Simulation summary

Compound & Symmetry & System & Functional & Remark & Substitution energy E_sub [eV] \\
\hline
Y2Ir3PdGa4 & C222 & substitutional Ru on the Ir site (RuIr) (4-fold site), substituted fraction x = 1/9 & HSE & - & 0.64 \\
Mn3GeC & R-3m & substitutional Al on the Ge site (AlGe), substituted fraction x = 1/7 & PET-OMat-S (machine-learned potential) & - & -0.75 \\
barium zirconate & I4/mcm & substitutional Y on the Ba site (YBa), substituted fraction x = 1/8 & vdW-DF3-opt1 & doubtful: it includes the strain energy of another functional's geometry & 1.41 \\
zirconium trisulfide & P21/m & substitutional Zn on the Zr site (ZnZr), substituted fraction x = 1/8 & rVV10 & - & 5.49 \\
CuAu-I-type PtMn & - & substitutional Ta on the Mn site (TaMn), substituted fraction x = 1/16 & AM05 & doubtful: it includes the strain energy of another functional's geometry & -0.67 \\
CrAu12In3 & P4/mmm & Ag substituting for In (site 1 of 2), 1 in 6 & GGA-PBEsol & doubtful & 0.18 \\
TiNb3C2As2 & P3m1 & substitutional Ag on the Ti site (AgTi), substituted fraction x = 1/4 & GGA-PBEsol & - & 5.16 \\
MgCd3Hg2Te6 & P3m1 & In substituting for Cd (site 1 of 3), 1 in 9 & DFT-LDA & doubtful: it includes the strain energy of another functional's geometry & 0.63 \\
K2Mo3As3 & P-6m2 & substitutional vanadium on the Mo site (site 2 of 2), substituted fraction x = 1/12 & GGA-PBEsol & - & -0.11 \\
kotulskite (palladium monotelluride) & P63/mmc & substitutional Hf on the Pd site (HfPd), substituted fraction x = 1/16 & vdW-DF-C09 & doubtful: it includes the strain energy of another functional's geometry & -0.62 \\
α-tin monoxide & P4/nmm & substitutional Co on the Sn site (CoSn), substituted fraction x = 1/16 & DFT-LDA & doubtful: it includes the strain energy of another functional's geometry & 2.52 \\
Sb2AsS2 & C2/m & substitutional Al on the As site (AlAs), substituted fraction x = 1/6 & BEEF-vdW & - & 0.73 \\